Within r²SCAN+SOC, B₄AlN₂As₃ [R3m] is found to have a mean density of states in a window of roughly ±0.2 eV centred on EF of 0.037 states/eV per atom.